First-principles data

## Pb2RbPBr2 (space group P-6m2)
RPBE results
elastic constant C13: 15.60 GPa
elastic constant C33: 54.02 GPa
elastic constant C44: 14.81 GPa
Poisson's ratio (Hill average): 0.290
longitudinal speed of sound in a polycrystal: 2.749 km/s
transverse speed of sound in a polycrystal: 1.494 km/s